formula; symmetry; theory; result
Pt15Sn4Zn; P4/mmm, no. 123; r²SCAN; "Im ε_inter at ħω = 3 eV 18; Im ε_inter at ħω = 5 eV 7.5"
Ca3Ce2P6Pa; C2/m, no. 12; r²SCAN; net magnetization 0.08 μ_B/atom
NiRhTa2; I4/mmm, no. 139; r²SCAN; "average Bader volume per Ta atom 14.1 Å^3; average Bader volume per Ni atom 13.4 Å^3; average Bader volume per Rh atom 17.8 Å^3"
Co2P2O7; P-1; r2SCAN+U; "cobalt 3d occupation number per atom 7.2; VBM-referenced center of mass of the occupied Co 3d partial DOS -2.33 eV; phosphorus 3p occupation number per atom 1.1; VBM-referenced center of mass of the occupied P 3p partial DOS -6.27 eV; oxygen 2p occupation number per atom 5.1; VBM-referenced center of mass of the occupied O 2p partial DOS -3.74 eV"